First-principles data

Task: estimate the PET-OMAD-S (machine-learned potential) result for LuZr in Cm, monoclinic (-2.4% uniaxial strain along [010]).
Answer: atomic volume 24.2 Å^3/atom